DFT results

crystal, symmetry, case, functional, result
tetragonal NiAgAl2, P4/mmm, "Fe_{Ni}, 1 in 8", PBEsol, density of states within about 0.4 eV of the Fermi level 0.319 states/eV per atom; spin polarisation near the Fermi level -0.51 %; largest spin moment on one atom 0.312 μB
tetragonal ScNi2P2, I4/mmm, "neutral Ni_{Sc}, 25-atom cell", PBEsol, density of states within about 0.4 eV of the Fermi level 0.444 states/eV per atom